compound, space group, system, functional, remark, result
orthorhombic Mn₆CuGaN₂, Amm2, -, DFT-r2SCAN, -, formation energy -0.34 eV/atom
Fe2MoO6, P63/mmc, -, r²SCAN+U, -, calculated least direct gap 2.38 eV
monoclinic CuFeHf₂O₆, Pc, -, r²SCAN+U, -, volume 12.0 Å³/atom
orthorhombic Sc₅C₃As, Cmcm, -, DFT-r2SCAN, the magnetic order is undecided, largest atomic moment 0.17 μB; lead of parallel spins over the best other order -3 meV per magnetic atom
Mo(N3)2, P-3m1, (0001) surface, DFT-PBEsol, -, work function 5.27 eV
orthorhombic La₂Yb₂Te₅, Cmcm, -, DFT-r2SCAN, -, density 6.65 g/cm³; energy above competing phases 34 meV/atom; cohesive energy 4.41 eV/atom; states at Fermi level 0.54 per eV per atom
Na9Tl3NiCo7W6O32, P1, -, r²SCAN+U, -, shear modulus 18 GPa; Young's modulus 49 GPa
triclinic HfInBiSe, P1, -, r²SCAN+rVV10, -, calculated band gap 0.00 eV
triclinic In₂Sn₃Si₂, P1, no spin, DFT-r2SCAN, -, calculated band gap 0.00 eV
tetragonal Zn₄P₂S, P4₃2₁2, (101) face, r²SCAN+rVV10, -, surface energy 0.75 J/m2
cubic NiPd₁₃Cu₁₈, Fm3̄m, -, DFT-r2SCAN, -, density 10.39 g/cm³; energy above competing phases 22 meV/atom; cohesive energy 4.10 eV/atom; states at Fermi level 0.34 per eV per atom
tetragonal BeGa₂S₄, I4̄, -, r²SCANh, -, formation energy -0.97 eV/atom
monoclinic IrTa₂O₇, C2/c, -, r²SCAN+rVV10, -, formation energy -2.44 eV/atom
ZrTi2Nb2N5, R-3m, -, DFT-r2SCAN, -, net magnetic moment 0.00 μB/atom
monoclinic NaFe₄Sb₁₂, Cm, -, DFT-r2SCAN, -, shear modulus 30 GPa; Young's modulus 74 GPa
orthorhombic Ca₂PtGeP₄, Cmmm, -, DFT-r2SCAN, -, density 4.70 g/cm³; energy above competing phases 329 meV/atom; cohesive energy 4.04 eV/atom; states at Fermi level 0.33 per eV per atom